Calculated properties

According to r²SCAN+rVV10 on rev-vdW-DF2 geometries, an ordered monolayer of the phosphonic acid C4H11O3P (R-PO(OH)2 → RPO3H* + ½ H2, R = butyl) on bare RuAl(110) surface (3.99 molecules/nm², 1 per cell) (remark: not checked against measurements; r2SCAN+rVV10's magnetism here may be an artefact) has a grafting energy per molecule from the vapour onto the ungrafted surface (favourable when negative) of -2.34 eV and a work function of the bare surface of 4.80 eV.